First-principles data

We ran r2SCAN+rVV10 on a surface Ru atom (bonded to H, 6 Al and 4 Ru, and to Si of the adsorbate; 0.1 Å above the adsorbate-free surface's top heavy atom; one of 2 alike) beside reacted SiH3(NMe2) (split into C2H7NSi (on Al and Ru) and 2 × H (on Ru)) on bare RuAl(110) surface (coverage 1.00 × 10¹⁴ cm⁻²) (remark: other products may be lower) and found that its Ru–H bond length is 1.76 Å, its min. Ru-Al bond distance is 2.56 Å, its d_max(Ru–Al) is 2.66 Å, its shortest Ru–Ru bond is 2.94 Å, its longest Ru–Ru bond is 3.04 Å and its Ru–Si bond length to the adsorbate is 2.35 Å. When a surface Ru atom (bonded to H and 9 Ru, and to C of the adsorbate; level with the adsorbate-free surface's top heavy atom; one of 2 alike) beside intact adsorbed MgCp2 on adsorbate-free Ru (0001) facet (coverage 0.99 × 10¹⁴ cm⁻²) is calculated with r2SCAN+rVV10 (remark: partly dissociated, with a bond stretched by over 18%), the Ru–H bond length is 1.87 Å, the shortest Ru–Ru bond is 2.58 Å, the longest Ru–Ru bond is 2.76 Å and the Ru–C bond length to the adsorbate is 2.29 Å.